{"formula": "bare Mo(110)", "case": "band of the symmetric Mo-Cl stretch of Cl bonded to two Mo (one mode per cell) at the reacting site after the step MoCl5 → MoCl4* + Cl*, 1.1 nm² cell", "xc": "DFT (PBEsol)", "remark": "such values missed their lab check in r2SCAN+rVV10; the product may have lower forms", "ν̃_harm [1/cm]": 313}
{"formula": "cubic Al", "sg": "Fm-3m", "case": "pair of substitutional Mn and Ti atoms on the Al sublattice, 108-site supercell, pair separation 2.89 Å, ideal site separation 2.82 Å, 4 common host neighbors, antiparallel spins", "xc": "PBEsol on rescaled r2SCAN geometries", "remark": "the same calculation in r2SCAN missed its lab check on indium's pairs in Cu and Ag", "binding energy (positive for attraction) [eV]": -0.088}